When TiSiC2 [P3m1] (+2% biaxial strain in the (0001) plane, other dimensions held) is calculated with r2SCAN meta-GGA (remark: doubtful), the mean electron effective mass is 0.94 electron masses.

We ran GGA-PBE on LuGa3O6 [Cm] (+2.4% biaxial strain in the (010) plane) and found that its mean electron effective mass is 0.26 electron masses.

When a nanosheet of WMo3S8 (+4.5% uniaxial strain along a shortest lattice vector, other dimensions held) is calculated with GGA-PBE, the mean electron effective mass is 0.37 electron masses.

We ran GGA-PBE on rutile GeO2 [P42/mnm] (+4.5% shear strain between [110] and [001]) and found that its mean electron effective mass is 0.21 electron masses.

We ran r2SCAN meta-GGA on HfZrO4 (hafnium zirconate) [Pc] (at 16 GPa) (remark: doubtful) and found that its mean electron effective mass is 0.94 electron masses.

We ran GGA-PBE on InAlO3 [R3c] and found that its mean electron effective mass is 0.29 electron masses.

We ran WC on KYF4 (potassium yttrium tetrafluoride) [R-3m] and found that its mean electron effective mass is 0.56 electron masses.

We ran r2SCAN+rVV10 on CdMg4O5 [I-4m2] and found that its mean electron effective mass is 0.40 electron masses.